Calculated properties

Within DFT (r2SCAN), a gallium-for-tin substitution (next to 2 Si and 2 Sn) in Sn2GeSi11 in P1 (substitution level 1/4) is found to have an average DOS within approximately ±0.4 eV of the Fermi level of 0.040 states/eV per atom.

Within r2SCAN+D3(BJ)-ATM, a neutral Ag vacancy (11-fold site) in Ag5InF8 in I-4 (28-atom cell) is found to have a net μ_spin per cell of 1 μB and a max. atomic spin moment ms of 0.462 μB.

a TiIrZnGa(110) slab in F-43m (6.5 Å thick) was studied in DFT (r2SCAN), where its surface energy per unit area equals 1.56 J/m2.

a Pt2Ni5(001) slab in I4/mmm (12.0 Å thick) was studied in DFT-PBEsol, where its workfunction equals 5.69 eV.

Within hybrid DFT (HSE06), ScTa2VRu4 in P4/mmm is found to have a calculated bandgap of 0.00 eV.

Within r2SCAN+SOC, the (100) surface of Ni2AgSn in Ama2 (6.6 Å film) is found to have a workfunction of 4.57 eV.

A sheet of MoReSe4 in Cm (1 layer) was studied in rev-vdW-DF2, where its heat of formation equals -0.33 eV per atom.

A neutral calcium vacancy defect in Ca2VO3 in Immm (36 atoms per supercell) was studied in DFT-PBEsol (remark: doubtful), where its calculated largest energy gap near the Fermi level equals 0.432 eV.